Simulation summary

Mo2Ni6Ir (No. 69) by DFT (r2SCAN) => average QTAIM atomic volume of Mo 12.7 Å³, average QTAIM atomic volume of Ni 11.1 Å³, average QTAIM atomic volume of Ir 16.3 Å³